DFT results

r²SCAN+U+rVV10 shifted to the HSE06 gap predicts that NbCrI6 (Cm) has a refractive index at long wavelengths of 2.83, an electronic permittivity of 8.01, a refractive index at 589 nm of 2.86, a birefringence at long wavelengths of 0.844, a birefringence at 589 nm of 0.664 and an onset of direct absorption at 1 per μm of 0.84 eV.